compound & space group & functional & result \\
\hline
Y6VO12 & R-3 & r²SCAN & electric field gradient V$_{zz}$ at Y -9.24 ×10²¹ V/m²; Y quadrupolar asymmetry parameter η$_Q$ 0.49; electric field gradient V$_{zz}$ at V 2.89 ×10²¹ V/m²; V quadrupolar asymmetry parameter η$_Q$ 0.00; magnitude of e²qQ/h at the V site 3.63 MHz; frequency of the uppermost V NQR line 0.778 MHz \\
Al$_9$LaCa$_2$ & R-3m & r²SCAN & average Bader charge of Ca 1.27 e; average Bader charge of La 1.23 e; average Bader charge of Al -0.42 e \\
V12Al3As & Pmmm & r²SCAN & arsenic 4p occupation number per atom 3.8; As 4p-band center vs. E$_F$ (occupied states) -4.74 eV \\
Ru$_2$WSc & P4/mmm & r²SCAN & first-neighbor distance r(W–Ru) 2.68 Å; first-neighbor distance r(Sc–Ru) 2.75 Å \\
Zn$_4$Sr$_2$Ba & Immm & r²SCAN & elastic shear modulus 8.2 GPa; E-modulus 22.5 GPa; Poisson's ratio (μ) 0.36; ρ$_{calc}$ 4.52 g/cc; bulk modulus under hydrostatic loading 27.2 GPa; elastic anisotropy (universal index) 0.46 \\
CsNa2TlCl6 & R3 & r2SCAN+rVV10 & in-plane (ab) electron effective mass 1.2 m0; electron effective mass along the c axis 3.0 m0 \\
CoSe & P-3m1 & r2SCAN+rVV10 shifted to the HSE06 gap & ordinary refractive index at 589 nm 5.10; refractive index at 589 nm for light polarized along c 3.30 \\
PtFeO$_4$ & Cmmm & r2SCAN+U & average Bader charge of Fe 1.98 e; average Bader charge of Pt 1.86 e; average Bader charge of O -0.96 e \\
PtRhY$_2$ & P4/mmm & r²SCAN & hyperbolic bandwidth 0.00 eV; average interband contribution to Im(ε) in the 800–2500 nm range 22 \\
NaIBr$_3$ & P-1 & r2SCAN+rVV10 & cell volume per atom 32.5 Å³/atom \\
CrCo4Al5 & P4/mmm & r²SCAN & bulk modulus 150 GPa \\
Ba2Pd3SnSb4 & P-4m2 & HSE06 & calculated bandgap energy 0.00 eV \\
Mn$_2$Zn$_3$O$_7$ & Cmc2$_1$ & r2SCAN+U & calculated bandgap energy 0.94 eV \\
AuRhTeO6 & P-31c & r²SCAN & electric field gradient V$_{zz}$ at Rh -7.19 ×10²¹ V/m²; Rh quadrupolar asymmetry parameter η$_Q$ 0.00; electric field gradient V$_{zz}$ at Te 6.56 ×10²¹ V/m²; Te quadrupolar asymmetry parameter η$_Q$ 0.00; electric field gradient V$_{zz}$ at O -13.7 ×10²¹ V/m²; O quadrupolar asymmetry parameter η$_Q$ 0.34 \\
Zr3Rh9Sn3Si2 & P-62m & r²SCAN & DOS at the Fermi level (SOC included) 0.41 per eV per atom \\
Au5InGa & P4/mmm & r²SCAN & bare Drude plasma energy 7.86 eV; lowest unscreened intraband plasma energy over electric-field directions 7.69 eV; −Re(ε)/Im(ε) at a wavelength of 633 nm 1.6; opaque-surface solar absorptance α$_{sol}$ 20 %; daylight transmission at 10 nm thickness 33 %; hyperbolic bandwidth 0.00 eV \\